We ran GGA-PBEsol on rutile TiO2 [P42/mnm] ((001) biaxial strain, ε = +0.5%) (remark: without LO-TO splitting) and found that its maximum zone-center phonon frequency (no LO-TO splitting) is 786 1/cm. In experiments on unstrained TiO2 (rutile, P42/mnm), the highest zone-centre phonon is 826 cm⁻¹ (Raman-active B2g mode).